We ran vdW-DF2 on the (101) surface of VIr2 (space group I41/amd) (7.4 Å film) and found that its net magnetic moment is 0.00 μB per atom.
When monoclinic Zr$_2$Ti$_3$C$_2$N$_3$ (space group C2/m) is calculated with DFT-r2SCAN, the computed band gap is 0.00 eV.
We ran DFT (LDA) on trigonal Zr$_2$HfS$_4$Se$_2$ (space group P-3m1) and found that its computed widest gap near the Fermi level is 0.454 eV and its computed gap between filled and empty levels is 0.454 eV.
We ran DFT-r2SCAN on the neutral O interstitial (O$_\text{i}$) in Cu3Au-type Cu$_3$Pt (32-atom cell) and found that its density of states within about 0.4 eV of the Fermi level is 0.382 states/eV per atom.
When hexagonal Al$_6$Sc$_2$Y(10-10) (space group P6/mmm) (20.1 Å film) is calculated with DFT-PBEsol, the surface energy is 1.38 J/m².
We ran DFT-r2SCAN on a neutral N vacancy (V$_\text{N}$) (site 1 of 5) in monoclinic TiHf$_5$CN$_5$ (space group Pm) (24-atom cell) and found that its density of states within about 0.4 eV of the Fermi level is 0.317 states/eV per atom.
We ran DFT-HSE06 on HfPtPdCu (space group I-4m2) and found that its density of states within about 0.4 eV of the Fermi level is 0.298 states/eV per atom.
We ran DFT-PBEsol on a (010)-oriented slab of Mn$_2$GeO$_4$ (about 14 Å thick, with Co for the outermost Mn) and found that its density of states within about 0.2 eV of the Fermi level is 0.382 states/eV per atom, its spin polarisation near the Fermi level is 0.36 % and its largest spin moment on one atom is 4.152 μB.
We ran DFT-HSE06 on cubic RuSr$_2$H$_6$(110) (space group Fm-3m) (10.6 Å film) and found that its computed band gap is 3.02 eV.
We ran DFT-PBEsol on monoclinic Ga$_4$CaO$_7$ (space group C2/c) and found that its formation energy is -2.14 eV per atom.
We ran DFT-PBEsol on tetragonal Au$_4$Mn$_3$(110) (space group I4/mmm) (11.7 Å film) (remark: not the ground state) and found that its net magnetic moment is 1.67 μB per atom.
We ran PET-OMat-S (machine-learned potential) on MnAgZn (space group P4/nmm) and found that its bulk modulus is 104 GPa.
When Cu3Al (space group C2/m) is calculated with DFT-PBEsol (remark: doubtful: it relaxed to a cell whose proportions differ from the given one's by over 8%), the density of states within about 0.4 eV of the Fermi level is 0.274 states/eV per atom.
We ran PET-MAD-S 1.6 (machine-learned potential) on InAlAsSb (space group Pmn21) and found that its formation energy is -0.34 eV per atom.
We ran DFT-HSE06 on the (10-10) surface of TiPdIn (space group P63/mmc) (16.0 Å film) and found that its computed band gap is 0.00 eV.
We ran DFT-HSE06 on triclinic CdZnCu$_4$Si$_2$S$_4$Se$_4$ (space group P1) (remark: doubtful: it includes the strain energy of another functional's geometry) and found that its energy of mixing from Cu2ZnSiS2Se2 and Cu2CdSiS2Se2 in the C2 structure is 4.686 meV/atom.
We ran AM05+U on Ta substituting for Ge in chalcopyrite ZnGeAs2 (space group I-42d) (1 in 8) and found that its computed widest gap near the Fermi level is 0.402 eV and its computed gap between filled and empty levels is 0.000 eV. As measured, undoped ZnGeAs2 (chalcopyrite, I-42d) has a band gap of 1.16 eV.
We ran DFT-PBEsol on trigonal ZnSiCS (space group P3m1) and found that its volume is 13.8 Å³ per atom.
When a neutral Ge-on-Si antisite (Ge$_\text{Si}$) (4-fold site) in monoclinic HfGe$_2$Si$_3$N$_8$ (space group C2/m) (56-atom cell) is calculated with AM05, the computed widest gap near the Fermi level is 1.318 eV and the computed gap between filled and empty levels is 1.318 eV.
We ran r²SCAN+D3(BJ) on tetragonal Zr$_2$YN$_3$ (space group I4/mmm) and found that its density of states within about 0.2 eV of the Fermi level is 0.257 states/eV per atom.
We ran r²SCAN+rVV10 on a Pb substitutional on Sb (Pb$_\text{Sb}$) in a sheet of CoSb$_2$O$_3$Br$_2$ (12.5% Pb) (remark: not the ground state; doubtful) and found that its work function is 5.85 eV.
When the (001) surface of Ca3RhCu (space group Pmmn) (6.5 Å film) is calculated with rVV10 (remark: doubtful: it includes the strain energy of another functional's geometry), the surface energy is 0.64 J/m².
When Ti2CrIr (space group P4/mmm) is calculated with DFT-PBEsol, the density of states within about 0.4 eV of the Fermi level is 0.827 states/eV per atom, the shear modulus (Hill average) is 102.1 GPa, the Young's modulus (Hill average) is 265.3 GPa, the elastic constant C11 is 343.3 GPa, the elastic constant C12 is 164.0 GPa and the elastic constant C13 is 146.1 GPa.
When the (010) surface plane of güggenite (Cu$_2$MgO$_3$) (18.7 Å film) is calculated with LDA+U (remark: doubtful: it includes the strain energy of another functional's geometry), the surface energy is 1.71 J/m².
We ran r²SCAN+D3(BJ)+SOC on tetragonal MoTaN (space group P4/nmm) and found that its density of states within about 0.4 eV of the Fermi level is 0.254 states/eV per atom.
We ran DFT-HSE06 on a neutral Co vacancy in CoCuAl4 (space group P3m1) (24-atom cell) and found that its density of states within about 0.4 eV of the Fermi level is 0.289 states/eV per atom, its spin polarisation near the Fermi level is -7.28 %, its net spin moment of the cell is 2.603 μB and its largest spin moment on one atom is 1.029 μB.
When cubic AgIrSc$_2$(110) (space group Fm-3m) (6.9 Å film) is calculated with DFT-PBEsol, the work function is 3.89 eV.
When tetragonal Al$_2$Ir$_2$La(100) (space group P4/nmm) (12.8 Å film) is calculated with DFT-HSE06, the density of states within about 0.2 eV of the Fermi level is 0.426 states/eV per atom.
When trigonal ZrSc$_2$N$_3$ (space group P-3m1) is calculated with HSE12s, the density of states within about 0.2 eV of the Fermi level is 0.139 states/eV per atom.
We ran vdW-DF2 on tetragonal RuV$_7$(100) (space group I4/mmm) (8.4 Å film) and found that its density of states within about 0.2 eV of the Fermi level is 1.162 states/eV per atom.
When monoclinic AgRhSr$_4$(010) (space group C2/c) (14.4 Å film) is calculated with N12, the computed band gap is 0.00 eV.
When a neutral Se vacancy (V$_\text{Se}$) (site 6 of 7) in monoclinic MoW$_3$SSe$_7$ (space group Pm) (24-atom cell) is calculated with r²SCAN+rVV10, the mean outward shift of the defect site's first shell of neighbours is -0.049 Å and the largest shift of a host atom is 0.061 Å.